| Compound | Space group | Method | Result |
|---|---|---|---|
| VCr$_3$Rh$_4$ | I4/mmm | r2SCAN meta-GGA | net magnetic moment μ 0.00 Bohr magnetons per atom |
| La$_2$NiIrZn$_4$ | Amm2 | r2SCAN meta-GGA | bare conduction-electron plasma energy E$_p$ 3.85 eV; smallest principal Drude plasma energy ħω_p 2.85 eV; lowest-energy plasmon 12.91 eV; solar-weighted absorptance of an optically thick sample 43 %; daylight transmittance of a 10 nm film 22 %; width of the energy range where the principal components of Re ε differ in sign 0.00 eV |
| SrCu$_4$Ge$_2$ | Cmmm | r2SCAN meta-GGA | ρ × λ (worst axis) 13.1 ×10⁻¹⁶ Ω m² |
| ThSbSe | P4/nmm | r²SCAN+rVV10 | principal component of the electric field gradient at the thorium site -9.73 ×10²¹ V/m²; EFG asymmetry (Th) 0.00; Th quadrupolar coupling magnitude 731 MHz; highest pure quadrupole resonance frequency of thorium 219 MHz; principal component of the electric field gradient at the antimony site -26.9 ×10²¹ V/m²; EFG asymmetry (Sb) 0.00 |